First-principles data

bare monoclinic HfO2(-111), Cl atom (in CH3Cl2Si; bonded to Si, and to Hf of the surface; one of 2 alike) of reacted SiMeCl3 (split into CH3Cl2Si (on Hf and O) and Cl (on Hf)), coverage 0.76 per nm² by PBEsol ΔSCF on r²SCAN+rVV10 geometries (remark: not checked against measurements; other products may be lower) -> core-level Cl 2p3/2 binding-energy shift (relative to Cl bonded to Si in gaseous SiMeCl3) -0.74 eV